Calculated properties

When TiSiSb [P4/nmm] is calculated with DFT-r2SCAN, the shear modulus is 97.6 GPa, the Young's modulus is 229 GPa, the Poisson ratio is 0.17, the density is 6.10 g/cm³, the hydrostatic bulk modulus is 117 GPa and the universal anisotropy index is 0.15.
When C₁₁H₉F₂NO₃ [P2₁] is calculated with r2SCAN+rVV10, the shear modulus is 5.2 GPa, the Young's modulus is 13.9 GPa, the Poisson ratio is 0.34, the density is 1.63 g/cm³, the hydrostatic bulk modulus is 13.9 GPa and the universal anisotropy index is 1.8.